Simulation summary

1. H_i at the a-SiO<sub>2</sub>/a-InGaZnO<sub>4</sub> interface (model no. 2), 0.6 Å from interface 1 in a-InGaZnO<sub>4</sub>, bonded to 1 O for q = +1 and to 1 In + 1 Zn for q = -1: HISS (remark: one site in one model; one charge is only metastable; the glass itself may hold the carrier; includes a wider rearrangement of the stack; the same calculation in HSE06 missed its lab check) (+1/-1) charge transition level above the VBM of amorphous InGaZnO<sub>4</sub> 3.77 eV
2. vacuum-separated Hf<sub>0.5</sub>Zr<sub>0.5</sub>O<sub>2</sub> (011) slab containing 5 cation planes and constructed from the nonpolar orthorhombic structure (space group Pbcn), hkl relative to a 4.9 Å × 5.7 Å × 5.2 Å cell, alternating Hf and Zr cation planes, unpassivated: r2SCAN+rVV10 (remark: this method missed its lab check; it may have no barrier to the lower form; only metastable) bulk-referenced out-of-plane strain between cation planes 1 and 2 (labeled from the higher-vacuum-level side) -7.5 %, bulk-referenced out-of-plane strain between cation planes 2 and 3 (labeled from the higher-vacuum-level side) 0.0 %, bulk-referenced out-of-plane strain between cation planes 3 and 4 (labeled from the higher-vacuum-level side) 2.2 %, bulk-referenced out-of-plane strain between cation planes 4 and 5 (labeled from the higher-vacuum-level side) -9.5 %
3. low-density amorphous structure of InGaZnO<sub>4</sub> at 4.75 grams per cubic centimetre, O atom (bonded to 2 In, 1 Ga and 1 Zn; 3.63 Å from the defect) at an O vacancy (charge +2; the missing O was bonded to 3 In and 1 Ga; nearest metals In at 2.0 Å, Ga at 2.2 Å, In at 2.4 Å, In at 2.8 Å and Zn at 3.5 Å): LAK on r2SCAN geometries (remark: such values missed their lab check; a learned potential made the glass; the sign means little, as η is near 1) ¹⁷O QCC (C_Q) -2.41 MHz
4. aqueous reaction of HF with the Si model cluster SiH<sub>3</sub>-SiH<sub>3</sub> that cleaves its Si–Si bond, 3 additional explicit H₂O, etchant at 1 mol L⁻¹, alternative pathway (direct, no adduct) rather than the lowest found: LC-ωPBE-D3(BJ)/SMD//B3LYP-D4 (remark: this method missed its lab check) ΔG‡(25 °C, largest rise from reactants or any earlier minimum) 124.6 kJ/mol
5. single-silanol-terminated (101) surface of α-cristobalite SiO<sub>2</sub> with a hydroxyl density of 4.9 nm⁻², etch step (*O)3ZrF + H2O(g) → (*O)2ZrF(OH)···*OH (H2O adding across the Zr-O back bond; Zr in place of the reacting Si atom), A<sub>cell</sub> = 1.63 nm²: HSE06-D3(BJ)//r2SCAN+rVV10 with a ωB97M-V cluster correction (remark: r2SCAN+rVV10 missed its lab check on barriers) activation energy from the adsorbed state 0.93 eV, saddle-point energy relative to the separated-reactant asymptote -0.14 eV, backward barrier 0.20 eV
6. SiH2(NMe2)2 adsorbed on fluorinated monoclinic HfO2(-111), with 18.3 F per nm², coverage 0.76 per nm², intact: r2SCAN+rVV10 (remark: the surface is metastable, as it has a lower form; a bond of the surface opens) adsorbate net charge from Bader analysis 0.24 e, E<sub>vac</sub>(after adsorption) − E<sub>vac</sub>(before adsorption) -1.99 eV
7. clean W(110) surface, HfCl4 adsorbed on a full inhibitor layer of HCOOH (bound by HCOOH → CHO2* + ½ H2; 7.4 per nm²), less one molecule per cell,, in-plane cell area 1.48 nm²: transition-state theory on rev-vdW-DF2//r2SCAN+rVV10 (remark: not checked against measurements; with estimated vibrations) Arrhenius activation energy E<sub>a</sub>,des for desorption of the intact molecule, T = 250 °C 1.49 eV, log10 of the rate constant for non-dissociative desorption in s⁻¹ at 150 °C 0.6, log10 of the rate constant for non-dissociative desorption in s⁻¹ at 250 °C 4.0, log10 of the rate constant for non-dissociative desorption in s⁻¹ at 350 °C 6.3
8. Ag (Fm-3m, No. 225), Cr on a lattice site: r2SCAN + defect scattering theory (remark: the functionals differ widely) residual resistivity increase per at.% of defects, dilute limit 1.43 μΩ cm per at.%
9. NiSi (Pnma, No. 62), solute Na atoms, element-rich limits at μ<sub>i</sub> = μ<sub>i</sub>(pure element) or where a vacancy formation energy reaches zero, other compounds neglected: r²SCAN (remark: not checked against measurements) activation energy for interstitial diffusion at equilibrium under Ni-rich conditions, referenced to the most stable site 4.86 eV, activation energy for interstitial diffusion at equilibrium under Si-rich conditions, referenced to the most stable site 3.91 eV
10. 4H-SiC (P6<sub>3</sub>mc, No. 186), O–O complex (O<sub>C</sub>–O<sub>C</sub>), 4H polytype, charge -1, spin 1/2, on the hexagonal site of C and the hexagonal site of C, about C1 symmetry, nucleus: Si with 1 O at 1.86 Å and 3 C at 1.92 to 1.94 Å, with the most spin: PBEsol on HSE06 geometries (remark: the isotropic part lacks core polarization) isotropic ²⁹Si hyperfine parameter A<sub>iso</sub> -207 MHz, ²⁹Si dipolar hyperfine coupling T (A∥ = a<sub>iso</sub> + 2T) -19.8 MHz
11. gas-phase reaction BaEt2 → BaHEt + C2H4: PBE0-D3(BJ) size of the imaginary frequency along the reaction coordinate at the transition state 235 cm⁻¹, transition-state C-H bond length (bond being broken) 2.120 angstrom, transition-state Ba-C bond length (bond being broken) 2.944 angstrom, d(Ba-H) of the forming bond in the transition state 2.291 angstrom
12. Al<sub>2</sub>O<sub>3</sub> in non-crystalline form, one N2 molecule, bottleneck of one cell, d(center–nearest atom) = 1.42 Å in the unperturbed host, guest–host d<sub>min</sub> = 1.99 Å for N···Al: transition-state theory on r2SCAN+rVV10 (remark: not checked against measurements; a learned potential made the glass; bonds of the glass change; for the intact gas, which may also react with the glass; one of the path's saddles is unconfirmed, so the barrier may be too low; a lower path may be missing; uncertain by an order of magnitude or more; a real film may be far more permeable) base-10 logarithm of the gas permeability of that cell in mol/(m·s·Pa) at 25 °C in the dilute limit -91.3, base-10 logarithm of the gas permeability of that cell in mol/(m·s·Pa) at 200 °C in the dilute limit -63.5, base-10 logarithm of the gas permeability of that cell in mol/(m·s·Pa) at 400 °C in the dilute limit -49.3
13. gaseous PhNO2⁺, doublet, cation of: nitrobenzene: ωB97X-D3(BJ) zero point energy (ZPE) 2.746 eV
14. NH<sub>2</sub>- and H-covered AlN(10-10), each outermost Al bearing one NH<sub>2</sub> and each outermost N one H, reaction N-H* + WF6 → N-WF5* + HF (first ligand exchange), in-plane supercell area 0.93 nm²: transition-state theory on ωB97M-V//r2SCAN+rVV10 (remark: r2SCAN+rVV10 missed its lab check on barriers; other bonds change too) log rate (base 10, s⁻¹ per free site) with the gas at 1 Torr as the initial state, at 300 °C 4.2, log rate (base 10, s⁻¹ per free site) with the gas at 1 Torr as the initial state, at 400 °C 3.7, log k (base 10, s⁻¹) referenced to the adsorbed state, T = 100 °C 1.7, log k (base 10, s⁻¹) referenced to the adsorbed state, T = 200 °C 4.2, log k (base 10, s⁻¹) referenced to the adsorbed state, T = 300 °C 5.8, log k (base 10, s⁻¹) referenced to the adsorbed state, T = 400 °C 6.9
15. ferroelectric LiTaO3 (R3c), Sb on Li's site: r2SCAN with HSE06 band edges (remark: an unsure finite-size correction; the host's gap is unsure) ε(4+/2+) − E<sub>v</sub> 3.23 eV, E<sub>c</sub> − ε(4+/2+) 2.21 eV
16. 180° (010) wall between ferroelectric domains of Pca21 orthorhombic Hf<sub>0.5</sub>Zr<sub>0.5</sub>O<sub>2</sub>, with the tetragonal pattern kept and the polar layers in register, cations ordered in planes that alternate along c, at +1% biaxial strain across the polar axis: r2SCAN+rVV10 ⟨d(Hf)⟩ in the domain interior 2.154 angstrom, ⟨d(Zr)⟩ in the domain interior 2.169 angstrom, mean bond distance around Hf atoms at the domain wall 2.165 angstrom, mean bond distance around Zr atoms at the domain wall 2.196 angstrom, mean Hf bond length at the transition state for domain-wall motion 2.242 angstrom, mean Zr bond length at the transition state for domain-wall motion 2.250 angstrom